compound; symmetry; case; method; remark; result
CaMnRhP2; I-4m2; (100) surface, 7.9 Å film; LDA; doubtful; "mean density of states in a window of roughly ±0.2 eV centred on EF 0.787 states/eV per atom; degree of spin polarisation around EF -16.33 %; max. atomic spin moment ms 2.126 Bohr magnetons"
CoAl3; P42/mnm; (100)-oriented surface, 6.2 Å film; r²SCAN; -; mean density of states in a window of roughly ±0.2 eV centred on EF 0.592 states/eV per atom
Zr3Ga3Al; -; (100) film, about 10 Å thick (on the ordered crystal's own axes), with Cd for the outermost Al; PBEsol; -; mean density of states in a window of roughly ±0.2 eV centred on EF 0.656 states/eV per atom
Y3Ni2Zn; P4/mmm; (101) surface, 9.7 Å film; PBEsol; -; mean density of states in a window of roughly ±0.2 eV centred on EF 0.737 states/eV per atom
RhCu4Zn5; P4/mmm; (110)-oriented surface, 6.3 Å film; r²SCAN; -; mean density of states in a window of roughly ±0.2 eV centred on EF 0.349 states/eV per atom
Ni3Al; Pmmn; (001)-oriented surface, 8.6 Å film; HSEsol; -; mean density of states in a window of roughly ±0.2 eV centred on EF 0.437 states/eV per atom
PtNi4Cu4; I4/mmm; (100) surface, 11.4 Å film; HSE06; doubtful: a missing or small moment may come from starting with too little spin, or none; mean density of states in a window of roughly ±0.2 eV centred on EF 0.487 states/eV per atom
TaCoAl2; P4/mmm; -; v2-sregTM; -; "mean density of states in a window of roughly ±0.2 eV centred on EF 0.450 states/eV per atom; average band velocity magnitude at EF 3.333 10⁵ m/s"
La2Rh2Au; P4/mbm; -; r²SCAN; -; mean density of states in a window of roughly ±0.2 eV centred on EF 0.584 states/eV per atom
TiNb3Ga2; -; (010) film, about 13 Å thick (on the ordered crystal's own axes), with In for the outermost Ga; BEEF-vdW; -; mean density of states in a window of roughly ±0.2 eV centred on EF 0.958 states/eV per atom
MgLa2Y; C2/m; (100)-oriented surface, 5.2 Å film; HISS; -; mean density of states in a window of roughly ±0.2 eV centred on EF 1.139 states/eV per atom
Heusler ZrCu2In; -; (110)-oriented surface, 6.7 Å film; vdW-DF-cx; -; mean density of states in a window of roughly ±0.2 eV centred on EF 0.644 states/eV per atom
WRh; P4/mmm; (101)-oriented surface, 6.7 Å film; PBEsol; -; mean density of states in a window of roughly ±0.2 eV centred on EF 0.867 states/eV per atom
Hf3Nb2C3N2; I4/mmm; (001)-oriented surface, 11.3 Å film; HSE06; -; mean density of states in a window of roughly ±0.2 eV centred on EF 0.276 states/eV per atom
Sn2HgBi2; P-1; (001) surface, 17.2 Å film; LDA; -; mean density of states in a window of roughly ±0.2 eV centred on EF 0.460 states/eV per atom
Sc4PS4; I4/m; (110)-oriented surface, 11.5 Å film; HSE06; -; mean density of states in a window of roughly ±0.2 eV centred on EF 0.214 states/eV per atom
Hf4Fe; -; (100)-oriented film, about 12 Å thick; PBEsol; -; "mean density of states in a window of roughly ±0.2 eV centred on EF 1.062 states/eV per atom; max. atomic spin moment ms 0.000 Bohr magnetons; degree of spin polarisation around EF 2.65 %"
LaTiGe; P4/nmm; (100) surface, 6.2 Å film; HSE12s; -; "mean density of states in a window of roughly ±0.2 eV centred on EF 0.550 states/eV per atom; degree of spin polarisation around EF -21.14 %; max. atomic spin moment ms 1.179 Bohr magnetons"
MgFeIr2; Fm-3m; -; PBEsol+SOC; -; "mean density of states in a window of roughly ±0.2 eV centred on EF 0.530 states/eV per atom; max. atomic spin moment ms 3.052 Bohr magnetons; magnitude of the largest atomic orbital magnetic moment 0.114 Bohr magnetons"
FePt3Ga; C2/c; (100)-oriented surface, 6.5 Å film; r2SCAN+rVV10; -; "mean density of states in a window of roughly ±0.2 eV centred on EF 0.455 states/eV per atom; max. atomic spin moment ms 3.528 Bohr magnetons"
Au2AgAl; P4/mmm; (110) surface, 8.7 Å film; AM05; doubtful; mean density of states in a window of roughly ±0.2 eV centred on EF 0.327 states/eV per atom
SrCu2AsSb; P4/nmm; -; PBEsol; -; mean density of states in a window of roughly ±0.2 eV centred on EF 0.364 states/eV per atom
SrPd2In; R-3m; -; HSE06; -; mean density of states in a window of roughly ±0.2 eV centred on EF 0.416 states/eV per atom
YMn4Si2; Cmmm; (100) surface, 9.6 Å film; HSE06; -; mean density of states in a window of roughly ±0.2 eV centred on EF 0.526 states/eV per atom
TaW; Fd-3m; (110)-oriented surface, 4.5 Å film; HSE06; -; mean density of states in a window of roughly ±0.2 eV centred on EF 0.741 states/eV per atom
La2YRhPd2Sn3; Amm2; (010)-oriented surface, 19.6 Å film; optB86b-vdW; -; mean density of states in a window of roughly ±0.2 eV centred on EF 0.552 states/eV per atom
Sc5SiS5; C2/m; (100)-oriented surface, 16.5 Å film; PBEsol; -; mean density of states in a window of roughly ±0.2 eV centred on EF 0.297 states/eV per atom
RuNi2Ga3; P4/mmm; (110)-oriented surface, 8.5 Å film; r²SCAN; -; mean density of states in a window of roughly ±0.2 eV centred on EF 0.412 states/eV per atom
La2Cu2Ga; P4/mbm; -; r2SCAN+D4; -; mean density of states in a window of roughly ±0.2 eV centred on EF 0.629 states/eV per atom
Ni3Ge2; R-3m; -; TASK; -; mean density of states in a window of roughly ±0.2 eV centred on EF 0.533 states/eV per atom
Hf3RhPd2Al3; -; (10-10) film, about 12 Å thick (on the ordered crystal's own axes), with Ag for the outermost Pd; HISS; -; mean density of states in a window of roughly ±0.2 eV centred on EF 0.436 states/eV per atom
IrGaGe2; Cmcm; -; vdW-DF3-opt2; -; mean density of states in a window of roughly ±0.2 eV centred on EF 0.218 states/eV per atom